Crystal	Space group	System	Functional	Remark	A_iso(⁶⁹Ga) [MHz]	Axial hyperfine coupling constant b of ⁶⁹Ga (with A∥ = a + 2b) [MHz]
beta-Ga2O3	C2/m	Hf on Ga's site next to Li on Ga's site, charge +1, spin 1, on the Ga site with 4 O at a mean 1.84 Å and the Ga site with 6 O at a mean 2.00 Å, about C1 symmetry, nucleus: Ga with 6 O at 1.93 to 2.06 Å, 2.01 Å from the atom with the most spin	DD-PBE0 on HSE06 geometries	the isotropic part lacks core polarization	-32.9	-0.45